Computed values

PET-MAD-S 1.6 (machine-learned potential) gives PbPtCo2O4 (P2/m, No. 10) a softest optical mode frequency at q = 0 (negative if unstable) of 28.10 cm⁻¹.
DFT (PBEsol) predicts that Al3As2Sb (P3m1, No. 156) (shear strain of +1.5% between the [11-20] and [1-100] directions) has a calculated lowest direct bandgap of 0.580 eV.